crystal, case, theory, remark, "Hf 4f7/2 binding energy (referenced to the vacuum level of the adsorbate-free surface, calibrated to one measured line) [eV]"
amorphous HfO2 with 6.7 OH per nm², "surface Hf atom (bonded to 6 O, and to Br of the adsorbate; 3.1 Å below the adsorbate-free surface's top heavy atom) beside intact adsorbed SiBr4, coverage 0.84 per nm²", r²SCAN ΔSCF on r²SCAN+rVV10 geometries, "its lab check passed, but had no case like this; one small patch, and a learned potential made the glass; its calibration, in a metal, may not carry over; at best metastable, as a reacted form is lower; less sure for a transition metal in a compound", 21.03